transition-state theory on optB88-vdW//r2SCAN+rVV10 predicts that the reaction O-H* + HfCl4 → O-HfCl3* + HCl at a full inhibitor layer of butanethiol (bound by BuSH + OH* → C4H9S* + H2O; 3.3 per nm²), less one molecule per cell, on amorphous HfO2 with 6.7×10¹⁴ OH/cm² (A = 1.19 nm², P = 10 Pa) (remark: not checked against measurements; an unconfirmed saddle; one patch of a glass that a learned potential made; the separated products may be too high; with estimated vibrations) has a log10(r_net / s⁻¹) per site at 150 °C, competing reactions neglected of 3.5, a log10(r_net / s⁻¹) per site at 250 °C, competing reactions neglected of 4.1 and a log10(r_net / s⁻¹) per site at 350 °C, competing reactions neglected of 4.1.
transition-state theory on HSE06-D3(BJ)//r2SCAN+rVV10 predicts that the reaction O-H* + Si3H8 → O-SiH2(SiH3)* + SiH4 on methylated amorphous SiO2 (a model of SiOCH), with 2.8 Si-CH3 and 1.4 OH per nm² (1.45 nm² cell, gas at 10 Pa) (remark: r2SCAN+rVV10 missed its lab check on sticking probabilities; one patch of a glass that a learned potential made; the slab may have a lower form; with estimated vibrations) has a log10(r_net / s⁻¹) per site at 150 °C, competing reactions neglected of -14.3, a log10(r_net / s⁻¹) per site at 250 °C, competing reactions neglected of -11.6, a log10(r_net / s⁻¹) per site at 350 °C, competing reactions neglected of -9.8 and a log10(r_net / s⁻¹) per site at 450 °C, competing reactions neglected of -8.5.
transition-state theory on rev-vdW-DF2//r2SCAN+rVV10 predicts that the reaction [C2H2N3]* + HfCp(NMe2)3 → NMe2* + [C2H2N3]Hf(C5H5)(NMe2)2 (HfCp(NMe2)3 = (cyclopentadienyl)tris(dimethylamido)hafnium) at a full inhibitor layer of 1,2,4-triazole (bound by triazole + NH2* → C2H2N3* + NH3; 3.4 per nm²) on a-Si3N4 surface bearing 4.3 NH2 groups and 4.3 NH groups per nm² (A = 1.16 nm², P = 10 Pa) (remark: not checked against measurements; from a constrained structure, not a true saddle; its edge-sharing tetrahedra may be unusually reactive; one patch of a glass that a learned potential made; the separated products may be too high; the slab has a lower form; with estimated vibrations) has a log10(r_net / s⁻¹) per site at 150 °C, competing reactions neglected of -10.7, a log10(r_net / s⁻¹) per site at 250 °C, competing reactions neglected of -9.4 and a log10(r_net / s⁻¹) per site at 350 °C, competing reactions neglected of -8.5.
transition-state theory on r2SCAN+rVV10 predicts that the reaction Mo(CO)6 → Mo(CO)5* + CO* at a full inhibitor layer of iodoethane (bound by EtI → C2H4* + I* + ½ H2; 2.7 per nm²), less one molecule per cell, on bare (110) face of tungsten (A = 1.48 nm², P = 10 Pa) (remark: not checked against measurements; an upper limit; other bonds change too; the inhibitors move aside, over an unknown barrier; the reference layer relaxed to a lower form; with estimated vibrations) has a log10(r_net / s⁻¹) per site at 150 °C, competing reactions neglected of 4.2, a log10(r_net / s⁻¹) per site at 250 °C, competing reactions neglected of 4.2 and a log10(r_net / s⁻¹) per site at 350 °C, competing reactions neglected of 4.1.
transition-state theory on rev-vdW-DF2//r2SCAN+rVV10 predicts that the reaction MoO2Cl2 → MoO2Cl* + Cl* at a full inhibitor layer of 3-hexyne (bound by hexyne → C6H9* + ½ H2; 3.2 per nm²) on bare (0001) face of ruthenium (A = 1.57 nm², P = 10 Pa) (remark: not checked against measurements; no saddle was found; the product can fall back, so it assumes a further step that takes 1 s; the products lie above the transition state; with estimated vibrations) has a log10(r_net / s⁻¹) per site at 250 °C, competing reactions neglected of -17.2, a log10(r_net / s⁻¹) per site at 400 °C, competing reactions neglected of -16.4 and a log10(r_net / s⁻¹) per site at 550 °C, competing reactions neglected of -15.9.
transition-state theory on HSE06-D3(BJ)//r2SCAN+rVV10 predicts that the reaction iPrOH → OiPr* + H* (by O-H scission; iPrOH = isopropanol) on amorphous Al2O3 with 7.2 OH per nm² (1.11 nm² cell, gas at 10 Pa) (remark: r2SCAN+rVV10 missed its lab check on sticking probabilities; one patch of a glass that a learned potential made; the product can fall back, so it assumes a further step that takes 1 s; the product is barely a minimum; the slab has a lower form; with estimated vibrations) has a log10(r_net / s⁻¹) per site at 150 °C, competing reactions neglected of -6.8, a log10(r_net / s⁻¹) per site at 250 °C, competing reactions neglected of -7.9, a log10(r_net / s⁻¹) per site at 350 °C, competing reactions neglected of -8.9 and a log10(r_net / s⁻¹) per site at 450 °C, competing reactions neglected of -9.6.